compound & symmetry & functional & shear modulus [GPa] & Young's modulus [GPa] \\
\hline
BaPb3O4 & P-3m1 & r2SCAN+rVV10 & 11 & 30 \\
VFeCoGa & F-43m & r2SCAN & 110 & 276 \\
VScC$_{2}$ & #166 & r2SCAN & 165 & 401 \\
ordered YSe$_{0.5}$S$_{0.5}$ & #160 & r2SCAN & 48 & 122 \\
CrFeLaCaO$_{6}$ & #7 & r2SCAN & 89 & 229 \\
Pb$_{3}$Zr$_{5}$ & #193 & r2SCAN+rVV10 & 47 & 123 \\
ordered CaZr$_{0.25}$Ti$_{0.75}$SiO$_{5}$ & #2 & r2SCAN & 72 & 181 \\
half-Heusler BiCoHf & - & r2SCAN & 73 & 186 \\
Pt$_{5}$K & #191 & r2SCAN & 72 & 187 \\
In$_{4}$Mg$_{7}$La$_{3}$ & #12 & r2SCAN & 30 & 75 \\
Ag$_{2}$MgSr$_{2}$ & #127 & r2SCAN & 13 & 34 \\
BiSr$_{2}$ & #139 & r2SCAN & 21 & 49 \\